Calculated properties

optB88-vdW predicts that ZnSO4·7H2O (P212121, #19) has an elastic constant C33 of 37.1 GPa, an elastic constant C44 of 12.2 GPa and an elastic constant C66 of 19.3 GPa.